compound	system	functional	remark	Arrhenius activation energy of the forward reaction (250 °C) [eV]	log10 of the rate constant of the forward reaction in s⁻¹ (250 °C)	log10 of the reverse rate constant in s⁻¹ (250 °C)
OH-terminated amorphous Al$_2$O$_3$ (7.2 OH nm⁻²)	reaction C4H11O3Si* + H* → C4H10 + H2O3Si* at a full inhibitor layer of butyltrihydroxysilane (bound by Si(nBu)(OH)3 + OH* → SiC4H11O3* + H2O; 3.6 per nm²), simulation cell cross-section 1.11 nm²	transition-state theory on rev-vdW-DF2//r2SCAN+rVV10	r2SCAN+rVV10 missed its lab check on layers' densities and losses; a higher saddle may lie on the way; one patch of a glass that a learned potential made; the slab has a lower form	1.78	-4.4	-10.0